| Formula | Space group | Functional | Computed largest energy gap near the Fermi level [eV] | Computed E_LUMO − E_HOMO [eV] |
|---|---|---|---|---|
| ordered In₀.₇₅Al₀.₂₅As₀.₅Sb₀.₅ | R3m | PBEsol0 | 0.542 | 0.542 |